formula & symmetry & functional & result & lab value \\
\hline
SrZrO$_{3}$ & R-3c & HSE & ε$_{inf}$ 4.01; RI 2.00; refractive index anisotropy (Δn) 0.026; reflectance R (hν < E$_{g}$) 0.111; electronic polarisability 8.34 Å³ per formula unit & - \\
La$_{3}$BO$_{3}$N$_{2}$ & Pnma & r²SCAN & ε$_{inf}$ 5.21; ionic dielectric constant 19.5; RI 2.28; refractive index anisotropy (Δn) 0.090; reflectance R (hν < E$_{g}$) 0.153; electronic polarisability 18.1 Å³ per formula unit & - \\
UO$_{2}$Br & Cmcm & r2SCAN+rVV10 and HSE06 & ε$_{inf}$ 4.62; ionic dielectric constant 9.74; RI 2.15; refractive index anisotropy (Δn) 0.148; reflectance R (hν < E$_{g}$) 0.133; electronic polarisability 10.8 Å³ per formula unit & - \\
SrZnAsF & P4/nmm & HSE & ε$_{inf}$ 6.64; RI 2.58; refractive index anisotropy (Δn) 0.653; reflectance R (hν < E$_{g}$) 0.194; electronic polarisability 11.9 Å³ per formula unit & - \\
PN$_{2}$H & P2/c & HSE & ε$_{inf}$ 3.55; RI 1.88; refractive index anisotropy (Δn) 0.059; reflectance R (hν < E$_{g}$) 0.094; electronic polarisability 4.09 Å³ per formula unit & - \\
SrVO$_{2}$(PO$_{4}$) & P2$_{1}$/c & HSE & ε$_{inf}$ 3.26; RI 1.81; refractive index anisotropy (Δn) 0.092; reflectance R (hν < E$_{g}$) 0.083; electronic polarisability 11.7 Å³ per formula unit & - \\
YAgSe$_{2}$ & P-42$_{1}$m & r²SCAN & ε$_{inf}$ 7.84; ionic dielectric constant 9.26; RI 2.80; refractive index anisotropy (Δn) 0.127; reflectance R (hν < E$_{g}$) 0.224; electronic polarisability 16.3 Å³ per formula unit & - \\
AgGaSiS$_{4}$ & I-4 & HSE & ε$_{inf}$ 5.15; RI 2.27; refractive index anisotropy (Δn) 0.018; reflectance R (hν < E$_{g}$) 0.151; electronic polarisability 21.5 Å³ per formula unit & - \\
GeSi & Pmma & HSE & ε$_{inf}$ 12.6; RI 3.55; refractive index anisotropy (Δn) 0.007; reflectance R (hν < E$_{g}$) 0.315; electronic polarisability 8.11 Å³ per formula unit & - \\
SrY$_{2}$RhO$_{6}$ & P2$_{1}$/c & HSE & ε$_{inf}$ 4.64; RI 2.15; refractive index anisotropy (Δn) 0.164; reflectance R (hν < E$_{g}$) 0.134; electronic polarisability 17.8 Å³ per formula unit & - \\
Sr3Hf2O7 & Ccce & HSE & ε$_{inf}$ 3.71; RI 1.93; refractive index anisotropy (Δn) 0.016; reflectance R (hν < E$_{g}$) 0.100; electronic polarisability 19.8 Å³ per formula unit & - \\
InMo4S8 & F-43m & r2SCAN and PBEsol+U & ε$_{inf}$ 10.6; ionic dielectric constant 0.96; RI 3.26; refractive index anisotropy (Δn) 0.000; reflectance R (hν < E$_{g}$) 0.282; electronic polarisability 44.7 Å³ per formula unit & - \\
CuRhGeS4 & Imma & HSE & ε$_{inf}$ 9.90; RI 3.15; refractive index anisotropy (Δn) 0.119; reflectance R (hν < E$_{g}$) 0.268; electronic polarisability 21.6 Å³ per formula unit & - \\
SrAg$_{2}$F$_{6}$ & P2$_{1}$/m & r2SCAN and HSE06 & ε$_{inf}$ 2.87; ionic dielectric constant 4.16; RI 1.70; refractive index anisotropy (Δn) 0.331; reflectance R (hν < E$_{g}$) 0.067; electronic polarisability 12.2 Å³ per formula unit & - \\
MgMnHfS$_{4}$ & Imma & r2SCAN and PBEsol+U & ε$_{inf}$ 7.00; ionic dielectric constant 12.4; RI 2.65; refractive index anisotropy (Δn) 0.309; reflectance R (hν < E$_{g}$) 0.204; electronic polarisability 23.8 Å³ per formula unit & - \\
BaLu$_{2}$O$_{4}$ & Fd-3m & r²SCAN & ε$_{inf}$ 3.78; ionic dielectric constant 12.0; RI 1.94; refractive index anisotropy (Δn) 0.000; reflectance R (hν < E$_{g}$) 0.103; electronic polarisability 13.5 Å³ per formula unit & - \\
BiScTeO$_{6}$ & P-31c & r²SCAN & ε$_{inf}$ 4.72; ionic dielectric constant 24.0; RI 2.17; refractive index anisotropy (Δn) 0.053; reflectance R (hν < E$_{g}$) 0.137; electronic polarisability 16.1 Å³ per formula unit & - \\
NbBr$_{4}$ & C2/m & HSE & ε$_{inf}$ 5.02; RI 2.24; refractive index anisotropy (Δn) 0.547; reflectance R (hν < E$_{g}$) 0.147; electronic polarisability 19.6 Å³ per formula unit & - \\
CrAsO$_{4}$ & Imma & r2SCAN+U and HSE06 & ε$_{inf}$ 3.41; ionic dielectric constant 3.63; RI 1.85; refractive index anisotropy (Δn) 0.099; reflectance R (hν < E$_{g}$) 0.089; electronic polarisability 8.16 Å³ per formula unit & - \\
NbP$_{2}$S$_{8}$ & P-4n2 & r²SCAN & ε$_{inf}$ 4.87; ionic dielectric constant 1.42; RI 2.21; refractive index anisotropy (Δn) 0.369; reflectance R (hν < E$_{g}$) 0.142; electronic polarisability 37.6 Å³ per formula unit & - \\
SbSBr & Pnma & r2SCAN and r2SCAN+rVV10 & ε$_{inf}$ 7.51; ionic dielectric constant 91.6; RI 2.74; refractive index anisotropy (Δn) 0.707; reflectance R (hν < E$_{g}$) 0.217; electronic polarisability 13.1 Å³ per formula unit & - \\
LaFeAsO & P4/nmm & r2SCAN and PBEsol+U & ε$_{inf}$ 20.2; ionic dielectric constant 10.7; RI 4.49; refractive index anisotropy (Δn) 2.283; reflectance R (hν < E$_{g}$) 0.404; electronic polarisability 15.1 Å³ per formula unit & - \\
Sb2O3 & Pccn & r²SCAN & ε$_{inf}$ 4.77; RI 2.18; refractive index anisotropy (Δn) 0.197; reflectance R (hν < E$_{g}$) 0.138; electronic polarisability 11.4 Å³ per formula unit; highest polar longitudinal optical phonon frequency 714 cm⁻¹ & refractive index 2.35 (valentinite, at 589 nm, anisotropic crystal), size of the birefringence 0.17 (valentinite, single crystal) \\
Hg3S2F2 & I213 & r²SCAN & ε$_{inf}$ 5.25; ionic dielectric constant 17.7; RI 2.29; refractive index anisotropy (Δn) 0.000; reflectance R (hν < E$_{g}$) 0.154; electronic polarisability 19.2 Å³ per formula unit & - \\
Sr$_{3}$GeO$_{5}$ & P-43m & HSE & ε$_{inf}$ 3.07; RI 1.75; refractive index anisotropy (Δn) 0.000; reflectance R (hν < E$_{g}$) 0.075; electronic polarisability 14.5 Å³ per formula unit & - \\
MgCrO4·5H2O & P-1 & HSE & ε$_{inf}$ 2.50; RI 1.58; refractive index anisotropy (Δn) 0.037; reflectance R (hν < E$_{g}$) 0.051; electronic polarisability 14.7 Å³ per formula unit & - \\
Sr$_{5}$N$_{2}$S$_{2}$ & C2/m & r2SCAN and r2SCAN+rVV10 & ε$_{inf}$ 5.15; ionic dielectric constant 9.99; RI 2.27; refractive index anisotropy (Δn) 0.062; reflectance R (hν < E$_{g}$) 0.151; electronic polarisability 31.0 Å³ per formula unit & - \\
Rb$_{2}$NaAl$_{6}$F$_{21}$ & C2 & HSE & ε$_{inf}$ 1.85; RI 1.36; refractive index anisotropy (Δn) 0.005; reflectance R (hν < E$_{g}$) 0.023; electronic polarisability 20.6 Å³ per formula unit & - \\
InGaAs2 & I-42d & r2SCAN and r2SCAN+rVV10 & ε$_{inf}$ 12.3; ionic dielectric constant 2.48; RI 3.51; refractive index anisotropy (Δn) 0.016; reflectance R (hν < E$_{g}$) 0.309; electronic polarisability 19.0 Å³ per formula unit & - \\
SrTa$_{2}$O$_{6}$ & C2/m & HSE & ε$_{inf}$ 3.45; RI 1.86; refractive index anisotropy (Δn) 0.162; reflectance R (hν < E$_{g}$) 0.090; electronic polarisability 14.2 Å³ per formula unit & - \\
Rb$_{2}$MnCl$_{6}$ & Fm-3m & HSE & ε$_{inf}$ 3.40; RI 1.84; refractive index anisotropy (Δn) 0.000; reflectance R (hν < E$_{g}$) 0.088; electronic polarisability 24.6 Å³ per formula unit & - \\
ilmenite MgTiO$_{3}$ & - & r²SCAN & ε$_{inf}$ 4.38; ionic dielectric constant 13.6; RI 2.09; refractive index anisotropy (Δn) 0.271; reflectance R (hν < E$_{g}$) 0.125; electronic polarisability 6.47 Å³ per formula unit & refractive index 2.19 (geikielite (hexagonal), mean index) \\